Simulation summary

Compound  Symmetry  Case  Functional  Remark  Result
Al$_{5}$Mo  #182  -  MS1  -  density of states within about 0.4 eV of the Fermi level 0.196 states/eV per atom
Sr2CaCu2  P4/mbm  La substituting for Ca, 1 in 6  r2SCAN meta-GGA  -  density of states within about 0.4 eV of the Fermi level 0.673 states/eV per atom
C$_{3}$Ta$_{5}$Ti  #146  -  AM05  -  density of states within about 0.4 eV of the Fermi level 0.511 states/eV per atom
BaCuAs  P63/mmc  neutral Cu interstitial, 24-atom cell  DFT (PBEsol)  -  density of states within about 0.4 eV of the Fermi level 0.294 states/eV per atom
Al$_{6}$Cu$_{3}$LiNi$_{2}$Y$_{6}$  #174  -  DFT (PBEsol)  -  density of states within about 0.4 eV of the Fermi level 0.754 states/eV per atom; energy of mixing from Y3NiCu2Al3 and Y3NiLi2Al3 in the P-62m structure 1.198 meV/atom
AgFe$_{2}$S$_{3}$  #14  -  DFT (PBEsol)  doubtful  density of states within about 0.4 eV of the Fermi level 0.629 states/eV per atom; spin polarisation near the Fermi level -6.78 %; largest spin moment on one atom 1.520 μB
Cu$_{2}$HgS$_{2}$SnTe$_{2}$  #42  -  HSE06 hybrid DFT  -  density of states within about 0.4 eV of the Fermi level 0.031 states/eV per atom
Ga$_{4}$InNP$_{3}$Sb  #8  -  DFT (PBEsol)  doubtful  density of states within about 0.4 eV of the Fermi level 0.051 states/eV per atom
Ba$_{4}$GeP  #70  -  mBEEF  -  density of states within about 0.4 eV of the Fermi level 0.503 states/eV per atom
Y2HfIr3  P4/mmm  neutral Hf-on-Y antisite, 24-atom cell  HISS  -  density of states within about 0.4 eV of the Fermi level 0.312 states/eV per atom
Hf$_{2}$Se$_{4}$TaTe$_{2}$  #156  -  HSE06+D3(BJ)  -  density of states within about 0.4 eV of the Fermi level 0.267 states/eV per atom
HfZrTi2Si8  Pmm2  -  TM  -  density of states within about 0.4 eV of the Fermi level 0.281 states/eV per atom